Calculated properties

With AM05, we obtain for PbZnTe2 (P63mc, No. 186) a heat of formation of -0.18 eV atom⁻¹.

Calculations on MoCoB (Pnma, No. 62) ((010) plane strained biaxially by +0.5%) with DFT (PBE) yield a theoretical energy band gap of 0.00 eV.